Computed values

r2SCAN predicts that PbTe2 [Pa-3] has a volume of 38.7 Å^3/atom.
r2SCAN gives Be2O4Si [I-42d] (temperature: 1000) a r2SCAN Boltzmann-transport lattice thermal conductivity κ_l along the best-conducting direction at 1000 K of 18.89 W/(m·K), an average lattice thermal conductivity κ_L at 1000 K without isotope scattering (Boltzmann transport equation, r2SCAN) of 18.72 W/(m·K), a 4ph scattering rate Γ_4ph normalised by the total rate for heat-carrying modes at 1000 K (BTE with r2SCAN force constants) of 8.7 %, a phonon mean free path at 50% cumulative lattice thermal conductivity at 1000 K (BTE, r2SCAN) of 20.1 nm, a phononic thermal conductivity κ_ph parallel to the crystallographic a axis at 1000 K from the BTE at the r2SCAN level of 18.89 W/(m·K) and a κ_lat,b (1000 K, BTE, r2SCAN) of 18.89 W/(m·K).
vdW-DF-cx gives ordered Hf0.5Ti0.5Nb2S9 [Pm] a volume of 17.9 Å^3/atom.
Boltzmann equation in r2SCAN predicts that ordered CsCdIn0.5Al0.5Te3 [C2/c] (temperature: 300) has a BTE-calculated mean phonon thermal conductivity κ_ph at 300 K using the r²SCAN functional of 0.28 W/(m·K), a minimum over directions of the lattice thermal conductivity κ_l at 300 K from r2SCAN Boltzmann transport of 0.18 W/(m·K), a ratio of maximum to minimum directional lattice thermal conductivity at 300 K from the Boltzmann transport equation with the r2SCAN functional of 1.78, an average frequency-normalised phonon broadening at 300 K at the r2SCAN level of 6.0 % and a proportion of the phonon thermal conductivity due to interband tunnelling at 300 K in r2SCAN of 44 %.
r2SCAN gives O2Sr [Pa-3] a magnetic moment of 0.00 μB/atom.
Eliashberg theory (on r2SCAN's linear response, with PBEsol's spin-orbit correction) predicts that Li2Hf3N4 [R-3m] (spin-orbit: if heavy) has a ξ_clean (r²SCAN, incl. spin-orbit coupling correction, if any) of 23 nm, a relative width of the superconducting gap distribution on the Fermi surface in r2SCAN, with any spin-orbit coupling correction of 49 % and an electron–phonon coupling constant times mean square phonon energy (r2SCAN, including any spin–orbit correction) of 1233 meV².
r2SCAN+rVV10 predicts that LaY3Rh3PtSbTe3 [Amm2] has a D_calc of 8.28 g/cm3 and an E_coh of 5.51 eV/atom.
r2SCAN predicts that O8Pt2SnZn2 [Pnnm] (no spin) has a calculated electronic band gap of 1.58 eV.
r2SCAN gives CaMgCd2O4 [Pmn21] a K_0 of 98 GPa.
r2SCAN gives Ag2BeO4Si [I-4] a volume of 11.1 Å^3/atom.
HSE06 gives ordered Ta0.5Nb1.5O3 [R-3] an enthalpy of formation of -2.52 eV/atom.
r2SCAN gives NO3Ta2 [Pn-3m] a r.m.s. velocity on the Fermi surface of 2.34 10⁵ m/s, an a-axis plasma frequency of 2.64 eV, a plasma energy along the b direction of 2.64 eV and an ω_p (E ∥ c) of 2.64 eV.
the Bethe-Salpeter equation (on r2SCAN's bands) gives N2Na2O3 [P-1] (gap: G0W0) a lowest singlet exciton binding energy from the Bethe–Salpeter equation of 2.316 eV, a splitting between the lowest singlet and the first non-dark singlet of 0.000 meV and an exciton singlet–triplet splitting of 1860.7 meV.
r2SCAN predicts that Ag3Ga2Al4 [P-3m1] has an enthalpy of formation of 0.00 eV/atom.
r2SCAN with the gap of HSE06, with independent particles predicts that LiCdZnInTe4 [I-4] (gap: HSE06, wavelength: 248, period: 100, width: 30, height: 150) has an index of refraction of the film at 248 nm of 2.82 and a k (film, λ = 248 nm) of 1.85.
phonons alone in r2SCAN, at 300 K predicts that N3NiSc4 [P4mm] (spin-orbit: if heavy) has an intrinsic (phonon-limited) resistivity ρ_e-ph at T = 300 K (r²SCAN plus SOC correction, if any) of 19.40 μΩ·cm and an electron MFP at 300 K (r²SCAN, incl. SOC correction if any) of 13.7 nm.
G0W0 from r2SCAN predicts that Hg3O12SrTi4 [P63/mcm] has a calculated difference between the direct and fundamental G0W0 band gaps without excitonic effects of 0.19 eV.
HSE06 gives BrMgTe [P2/m] a calculated electronic band gap of 1.05 eV.
r2SCAN gives BPtRh5Zr2 [I4mm] a K_0 of 238 GPa.
r2SCAN predicts that LiMg3N8Zr4 [P-4m2] has a magnetic moment of 0.05 μB/atom.
r2SCAN+U with the gap of HSE06, with independent particles gives Cu2O11Ta4 [C2/c] a k (film, λ = 193 nm) of 1.31 and an index of refraction of the film at 193 nm of 2.27.
r2SCAN+rVV10 gives In2Se2Te3 [C2/m] an enthalpy of formation of -0.41 eV/atom.
r2SCAN predicts that B8Hf3NTi2 [P-6m2] has an electrical resistivity due to phonon scattering at 300 K along the least resistive direction of 8.48 μΩ·cm, a maximum-to-minimum directional resistivity ratio of 4.34, a ρ_ph(77 K) from Ziman's formula with r2SCAN of 0.78 μΩ·cm, a temperature coefficient of the phonon-limited resistivity at 300 K in r2SCAN of 0.480 % per K, a Drude momentum relaxation time at T = 300 K calculated with r²SCAN of 36.8 fs and a plasma energy ħω_p (r2SCAN) of 3.41 eV.
r2SCAN predicts that Ti3Sb [Pm-3n] has a K_0 of 120 GPa.
r2SCAN gives a (110) slab of Au3Sc [I4/mmm] a γ_surf of 1.27 J/m2.
r2SCAN+rVV10 predicts that zinc-blende SeZn [F-43m] has an enthalpy of formation of -0.83 eV/atom. Experimentally, SeZn (F-43m) has a formation enthalpy of -159.1 kJ/mol (298 K).
r2SCAN gives B4TiW [Immm] a D_calc of 8.89 g/cm3, a signed distance to the hull of all other phases (positive above) of 87 meV atom⁻¹, an E_coh of 6.89 eV/atom and a total DOS at the Fermi energy of 0.31 per eV per atom.
r2SCAN gives a (001) slab of HgO5Ti2 [P-1] an E_vac − E_VBM of 7.40 eV.
r2SCAN gives N6Sc5Ti [C2/m] a calculated electronic band gap of 0.00 eV.
HSE06+D3 predicts that AgCuH4Na2 [Pmn21] has an enthalpy of formation of -0.08 eV/atom.
r2SCAN+rVV10 predicts that the (116) surface of chalcopyrite MgSiAs2 [I-42d] has a γ_surf of 0.97 J/m2.
HSE06 (with r2SCAN's spin-orbit coupling added) predicts that B10C10Cu4I5LiN10 [P1] (gap: HSE06, wavelength: 589, thickness: 500) has a calculated band gap with SOC of 0.80 eV and a calculated E_g^dir − E_g (with SOC) of 0.00 eV.